Computed values

formula, symmetry, system, theory, computed band gap Eg [eV]
tetragonal Ag2CuSbTe4, I-42m, uniaxial strain ∥ [100]: +2%, LDA, 0.00